Calculated properties

In1 Nb6 Ta1 (space group Pm-3, No. 200), neutral interstitial N, 32-atom cell, from the pure elements by HSE06 (remark: doubtful: it includes the strain energy of another functional's geometry) → defect formation energy -1.44 eV
Cu2 Ru3 Ta1 Ti4 (space group Cm, No. 8), neutral Ti on the Ru site (next to 3 Ta and 5 Ti), 30-atom cell by TASK → N(E) within ~0.4 eV of E_F 0.699 states/eV per atom
MgAu6Zn5 (space group Immm), (001) surface, 13.1 Å film by r2SCAN → surface energy per unit area 0.93 J m-2
S1 Sc5 Se4 (110) surface (space group I4/m, No. 87), 12.0 Å film by PBEsol → surface energy per unit area 0.76 J m-2
Be3 Cd2 Se3 Te3 Zn1 (10-10) surface (space group P31m, No. 157), 12.2 Å film by revTPSS (remark: doubtful: it includes the strain energy of another functional's geometry) → surface energy per unit area 0.26 J m-2
Ba1 Sn2 Te3 (space group P-3m1, No. 164) by HSE06 → calculated minimum direct band gap 1.071 eV, hole effective mass (harmonic mean over directions) 0.181 m_0
Cl6 Hg1 K2 Mn1 (110) surface (space group P-1, No. 2), 3.6 Å film by HISS (remark: not the ground state) → net magnetization 0.50 Bohr magnetons per atom
Ag5 Al10 Cd1 (space group Imm2, No. 44), middle pair by SCAN+rVV10 (remark: doubtful) → N(E) within ~0.4 eV of E_F 0.361 states/eV per atom
Al1 Cu2 In3 (space group Fmm2, No. 42) by r2SCAN+D3(BJ) (remark: doubtful: it includes the strain energy of another functional's geometry) → energy relative to the composition-weighted average of Al2Cu and In2Cu in their I4/mcm forms 59.03 meV/atom
Hg1 S1 Se2 Zn2 (space group P3m1, No. 156), substitutional Ga impurity at the Hg site, 1 in 4 by AM05 (remark: doubtful: it includes the strain energy of another functional's geometry) → substitution energy E_sub -0.25 eV
Ni1 Si5 Zr6 (space group P-1, No. 2), far pair by HISS (remark: doubtful: it includes the strain energy of another functional's geometry) → pairwise interaction energy ΔE_int (positive = repulsive) 0.218 eV
Ag2 Au1 Cu5 In6 Sn2 (space group Fmm2, No. 42) by SG4 (remark: doubtful) → N(E) within ~0.4 eV of E_F 0.318 states/eV per atom
TaMo2WSe8 (space group Pmm2) by r2SCAN+rVV10 (remark: doubtful: it includes the strain energy of another functional's geometry) → energy relative to the composition-weighted average of TaW3Se8 and TaMo3Se8 in their Pmm2 forms -1.177 meV/atom
Al3 V4 (space group I4/mmm, No. 139) by HSE06 (remark: doubtful: it includes the strain energy of another functional's geometry) → heat of formation -0.28 eV/atom
Ag3 Pd1 Sc4 (110) surface (space group P4/mmm, No. 123), 11.8 Å film by PET-OMat-S (machine-learned potential) → surface energy per unit area 1.02 J m-2
VCl3 (space group P-31m), neutral V vacancy, 24-atom cell by r2SCAN → total spin magnetic moment of the cell 7 μB, largest on-site spin moment 1.785 μB